- aqueous [Ta(C3H7NO2)(OH)5], octahedral, singlet, ligand bound by 1 carboxyl O, protonated at amine N; ligand, in any protonation state: β-alaninate: B3LYP-D4/C-PCM with no outer waters bond length from Ta to the ligand's carboxyl O 2.150 Å, shortest bond length from Ta to hydroxide 1.954 Å, longest bond length from Ta to hydroxide 2.049 Å